## a shorted capacitor of polar (Pca21) Hf0.5Zr0.5O2 (111) between Rh(111) electrodes, 6 cation planes thick, ordered alloy, fcc Rh strained to fit the film, abrupt single-domain model, polarization counted from cubic fluorite, with 1/2 F added for each outermost cation at its top interface
LDA on r²SCAN+rVV10 geometries results
remark: not checked against measurements
energy difference between polarization states (up minus down): -0.22 J m-2

## tetragonal PbZr0.5Ti0.5O3(001) thin film (space group P4mm) with aluminum (001) top and bottom electrodes shorted together, 16 cation planes thick, ending in (Zr,Ti)O2 below and PbO above, ordered alloy, fcc Al strained to fit the film, abrupt single-domain model
LDA on r²SCAN+rVV10 geometries results
remark: not checked against measurements; an electrode reconstructed
energy difference between polarization states (up minus down): -0.96 J m-2

## shorted capacitor of polar (Pca21) Hf0.5Zr0.5O2 (001) on Ti-ended TiN(111) and under RuAl(110), 8 cation planes thick, ordered alloy, rock-salt TiN and CsCl-type RuAl strained to fit the film, abrupt single-domain model, polarization counted from cubic fluorite
PBEsol with a finer k-mesh on r²SCAN+rVV10 geometries results
remark: not checked against measurements
energy difference between polarization states (up minus down): -0.70 J m-2

## short-circuited RuO2(100)/Hf0.5Zr0.5O2(001)/RuO2(100) capacitor with a polar Pca2_1 film and O-terminated electrodes, 8 cation planes thick, ordered alloy, rutile RuO2 strained to fit the film, abrupt single-domain model, polarization counted from cubic fluorite, with 1/2 O removed and 1/2 N added for each outermost cation at its top interface
LDA on r²SCAN+rVV10 geometries results
remark: not checked against measurements; an electrode reconstructed; an energy is sensitive to spin
energy difference between polarization states (up minus down): 0.27 J m-2

## short-circuited TiN(111)/Hf0.5Zr0.5O2(001)/TiN(111) capacitor with a polar Pca2_1 film and Ti-terminated electrodes, 8 cation planes thick, ordered alloy, rock-salt TiN strained to fit the film, abrupt single-domain model, polarization counted from cubic fluorite, with W in place of all the outermost cations and 1 O added for each outermost cation at its top interface
r²SCAN+rVV10 results
remark: not checked against measurements
energy difference between polarization states (up minus down): -1.58 J m-2
bias VTE on the top electrode for degenerate ±P states (linear approximation): 1.58 V

## Mo/o-HfO2/Mo stack in short circuit ((001)-oriented Pca2_1 film, (110)-oriented metal), 8 cation planes thick, bcc Mo strained to fit the film, abrupt single-domain model, polarization counted from cubic fluorite, with 1 O added for each outermost cation at its top interface
PBEsol on r²SCAN+rVV10 geometries results
remark: not checked against measurements; an energy is sensitive to the k-mesh
energy difference between polarization states (up minus down): -0.30 J m-2

## t-PbZr0.5Ti0.5O3(001) (space group P4mm) between Ir-terminated IrAl(001) electrodes in short circuit, 16 cation planes thick, ending in (Zr,Ti)O2 below and PbO above, ordered alloy, CsCl-type IrAl strained to fit the film, abrupt single-domain model
PBEsol with a finer k-mesh on r²SCAN+rVV10 geometries results
remark: not checked against measurements; the electrode is strained by up to 5.7%; an energy is sensitive to the k-mesh
energy difference between polarization states (up minus down): -0.43 J m-2

## a shorted capacitor of tetragonal (P4mm) PbTiO3 (001) between Rh(001) electrodes, 16 cation planes thick, ending in TiO2 below and PbO above, fcc Rh strained to fit the film, abrupt single-domain model
RPBE on r²SCAN+rVV10 geometries results
remark: not checked against measurements
energy difference between polarization states (up minus down): -2.05 J m-2